Calculated properties

crystal	system	theory	remark	result
Al solute atom in the Σ9 (221)/[1-10] symmetric tilt GB of face-centred cubic Rh	X_Rh substitutional at the GB, distance to GB plane 1.7 Å, one X atom per 0.87 nm²	r2SCAN	this method missed its lab check	segregation energy relative to a substitutional site in bulk Rh (negative = favorable segregation) 0.03 eV
Cu at the Rh(111)/TaN(0001) coincidence interface with Ta-terminated WC-type TaN	substituting on the most open Rh site, one solute atom per 1.00 nm², matched at 16:13 surface cells, rotated by 13.9°, TaN strained by 1.5% and 1.5%	r2SCAN	not checked against measurements; an idealized interface, with no sites tried inside the TaN	segregation energy relative to a substitutional site in bulk Rh (negative = favorable segregation) 0.08 eV
P at the Rh(111)/α-Al2O3(0001) coincidence interface with Al-terminated α-Al2O3	solute on an Rh site, 3.2 Å from the interface, 0.75 nm²/solute, 3:1 matched surface cells, rotated 30°, Al2O3 strained by -2.2%/-2.2%	r2SCAN	not checked against measurements; an idealized interface, with no sites tried inside the Al2O3; the cell's two interfaces act on each other across the thin layer; the host has moments that may be an artifact	segregation energy relative to a substitutional site in bulk Rh (negative = favorable segregation) -0.33 eV
Cu at the Rh(111)/TiN(111) coincidence interface with N-terminated TiN	1.00 nm² of interface per solute atom, surface cell ratio 16:13, relative rotation 13.9°, residual TiN strain -0.4% / -0.4%	r2SCAN	not checked against measurements; an idealized interface, with no sites tried inside the TiN	minimum segregation energy over all sites, relative to a substitutional site in bulk Rh (negative if bound) -0.50 eV
Cl at the coherent interface of Rh(111) with Ru(0001)	one solute atom per 0.75 nm², matched at 1:1 surface cells, rotated by 0°, Ru strained by -0.6% and -0.6%	r2SCAN	not checked against measurements; an idealized interface, with no sites tried inside the Ru	minimum segregation energy over all sites, relative to a substitutional site in bulk Rh (negative if bound) -0.14 eV
Mo at the coincidence interface of Rh(111) with O-terminated α-quartz SiO2(0001)	substituting on the most open Rh site, one solute atom per 0.81 nm², matched at 13:4 surface cells, rotated by 13.9°, SiO2 strained by -1.5% and -1.5%	r2SCAN	not checked against measurements; an idealized interface, with no sites tried inside the SiO2	segregation energy relative to a substitutional site in bulk Rh (negative = favorable segregation) -0.03 eV